orthorhombic Cu1 Mg1 Sb1 in Cmc2$_1$
functional: HSE06
electronic density of states near the Fermi level (within about 0.4 eV): 0.083 states/eV per atom

CaAuF4 in I4/mcm, neutral Ca-on-Au antisite, 24-atom cell
functional: r2SCAN
remark: doubtful: the average over energy may be far from the value at the Fermi level itself, and can even change the other way
electronic density of states near the Fermi level (within about 0.4 eV): 0.332 states/eV per atom

tetragonal Hf5 Se4 in I4/m, I replacing Se (ISe), substituted fraction x = 1/12
functional: HSE06
electronic density of states near the Fermi level (within about 0.4 eV): 0.325 states/eV per atom

rhombohedral As3 Cd4 K1 in R-3m
functional: LAK
electronic density of states near the Fermi level (within about 0.4 eV): 0.046 states/eV per atom

L10 AuCu in P4/mmm
functional: r2SCAN+SOC
electronic density of states near the Fermi level (within about 0.4 eV): 0.297 states/eV per atom

Y5Ge3 in P63/mcm, Al substituting for Ge, 1 in 12
functional: HSE06
electronic density of states near the Fermi level (within about 0.4 eV): 0.413 states/eV per atom

orthorhombic In4 Pt1 Sr1 in Cmcm
functional: HSE06
electronic density of states near the Fermi level (within about 0.4 eV): 0.323 states/eV per atom

orthorhombic Ba1 Ge2 Pb1 Rh1 in Fmm2
functional: rev-vdW-DF2
electronic density of states near the Fermi level (within about 0.4 eV): 0.448 states/eV per atom

cubic Laves phase PuRh$_2$, neutral missing Pu atom (VPu), 24-site supercell
functional: PBEsol
electronic density of states near the Fermi level (within about 0.4 eV): 2.176 states/eV per atom
near-E$_F$ spin polarization: 77.18 %
cell spin magnetic moment: 31.16 μ_B
largest on-site spin moment: 4.692 μ_B

cubic Cr4 Mo1 Nb1 in F-43m
functional: r2SCAN
electronic density of states near the Fermi level (within about 0.4 eV): 1.205 states/eV per atom

trigonal Cu2 Pd7 in P-31m
functional: r2SCAN
electronic density of states near the Fermi level (within about 0.4 eV): 1.216 states/eV per atom

tetragonal Pd9 Ta2 Zn1 in P4/mmm, neutral Zn-on-Pd antisite defect (ZnPd) (site 2 of 4), 24-site supercell
functional: BEEF-vdW
electronic density of states near the Fermi level (within about 0.4 eV): 0.574 states/eV per atom

hexagonal Ag5 Al7 Cu2 in P-6m2
functional: optPBE-vdW
electronic density of states near the Fermi level (within about 0.4 eV): 0.288 states/eV per atom

D022 vanadium trialuminide, Co replacing vanadium (Co$_{V}$), substituted fraction x = 1/9
functional: MS-PBEl
electronic density of states near the Fermi level (within about 0.4 eV): 0.285 states/eV per atom

hexagonal C2 In1 P1 Ti4 in P-6m2, Ta replacing Ti (TaTi) (site 2 of 2), substituted fraction x = 1/16
functional: HSE06
electronic density of states near the Fermi level (within about 0.4 eV): 0.322 states/eV per atom

antiperovskite tetracobalt nitride, Se replacing N (SeN), substituted fraction x = 1/8
functional: r2SCAN
electronic density of states near the Fermi level (within about 0.4 eV): 0.862 states/eV per atom
near-E$_F$ spin polarization: -69.53 %
cell spin magnetic moment: 51.18 μ_B
largest on-site spin moment: 2.083 μ_B

orthorhombic Mo1 Ta7 in Pmmm, neutral Ta-on-Mo antisite defect (TaMo), 32-site supercell
functional: r2SCAN+D3(BJ)-ATM
electronic density of states near the Fermi level (within about 0.4 eV): 1.142 states/eV per atom

trigonal In3 Ni2 in P-3m1
functional: MS-B86bl
electronic density of states near the Fermi level (within about 0.4 eV): 0.346 states/eV per atom

L12 TaCo$_3$, Sb replacing Co (SbCo), substituted fraction x = 1/24
functional: PBEsol
electronic density of states near the Fermi level (within about 0.4 eV): 0.923 states/eV per atom

trigonal Ba1 Ge1 In1 in P3m1
functional: r2SCAN
electronic density of states near the Fermi level (within about 0.4 eV): 0.420 states/eV per atom

monoclinic ordered VW$_{0.5}$Mo$_{0.5}$Si$_4$ in P2/m
functional: TM
electronic density of states near the Fermi level (within about 0.4 eV): 0.323 states/eV per atom

tetragonal C1 Co2 Mg1 Rh1 in P4/mmm, neutral C-on-Co antisite defect (CCo), 30-site supercell
functional: r2SCAN
remark: doubtful: the cell isn't fully relaxed
electronic density of states near the Fermi level (within about 0.4 eV): 0.513 states/eV per atom
near-E$_F$ spin polarization: -25.66 %
cell spin magnetic moment: 10.72 μ_B
largest on-site spin moment: 1.500 μ_B

La2ScPt4Ga3 in P-4m2, neutral Ga-on-Pt antisite (site 2 of 3), 30-atom cell
functional: r2SCAN+SOC
electronic density of states near the Fermi level (within about 0.4 eV): 0.616 states/eV per atom

tetragonal Bi1 Fe2 Pd9 in P4/mmm, Au replacing Pd (AuPd) (site 2 of 4), substituted fraction x = 1/18
functional: SCAN+rVV10
electronic density of states near the Fermi level (within about 0.4 eV): 0.664 states/eV per atom
near-E$_F$ spin polarization: -47.15 %
cell spin magnetic moment: 18.36 μ_B
largest on-site spin moment: 3.565 μ_B

tetragonal C1 Ge6 Si3 in I-4m2, B replacing C (BC), substituted fraction x = 1/5
functional: PBEsol
electronic density of states near the Fermi level (within about 0.4 eV): 0.107 states/eV per atom

trigonal C5 Nb1 Si3 W1 in P3m1
functional: N12
electronic density of states near the Fermi level (within about 0.4 eV): 0.312 states/eV per atom

HfTaVSi6 in P2, Nb substituting for Ta, 1 in 4
functional: r2SCAN+SOC
electronic density of states near the Fermi level (within about 0.4 eV): 0.274 states/eV per atom

MoSi2-type Ti$_2$Pd, Ta replacing Ti (TaTi), substituted fraction x = 1/18
functional: HSE06
electronic density of states near the Fermi level (within about 0.4 eV): 0.504 states/eV per atom

NiP2 in Pnnm, Cu substituting for Ni, 1 in 8
functional: HSE06
electronic density of states near the Fermi level (within about 0.4 eV): 0.198 states/eV per atom

tetragonal Pd1 Sb3 Zr2 in P-4m2
functional: r2SCAN
electronic density of states near the Fermi level (within about 0.4 eV): 0.487 states/eV per atom

triclinic Pd7 Pt3 in P-1, In replacing Pd (InPd) (site 1 of 4), substituted fraction x = 1/21
functional: HISS
electronic density of states near the Fermi level (within about 0.4 eV): 0.929 states/eV per atom

Ag3Cd in Pm-3m
functional: HSE06
electronic density of states near the Fermi level (within about 0.4 eV): 0.188 states/eV per atom